Computed values

NH3/MgO(100), clean surface, molecular adsorption, coverage 0.71 nm⁻² | r2SCAN+rVV10 | shortest bond length between an N atom of the adsorbate and an Mg atom of the surface: 2.23 Å | largest change in N-H bond length on adsorption: 0.002 Å